First-principles data

[HSE] ordered Mg0.75Zn0.25Te (space group I-42m, #121) (remark: doubtful: it includes the strain energy of another functional's geometry): energy of formation = -0.92 eV/atom
[r²SCAN] FrKF2 (space group R-3m, #166): energy of formation = -2.81 eV/atom
[HSE] AuAg (space group R-3m) (remark: doubtful: it includes the strain energy of another functional's geometry): energy of formation = -0.05 eV/atom; vs experiment: Ag0.5Au0.5 (alloy, Fm-3m): formation enthalpy = -0.95 kcal/mol (solid solution)
[PET-OMat-S (machine-learned potential)] Ba3As2 (space group P-3m1): energy of formation = -1.04 eV/atom
[GGA-PBEsol] La2Lu4CuAg (space group I4mm): energy of formation = -0.05 eV/atom
[r²SCAN+rVV10] Ga4AlN5 (space group I-4m2) (remark: doubtful: it includes the strain energy of another functional's geometry): energy of formation = -0.93 eV/atom
[HSE] ZnAl2Te4 (space group Fd-3m) (remark: doubtful: it includes the strain energy of another functional's geometry): energy of formation = -0.52 eV/atom
[HSE] CsTaTeO6 (space group P312, #149) (remark: doubtful: it includes the strain energy of another functional's geometry): energy of formation = -1.98 eV/atom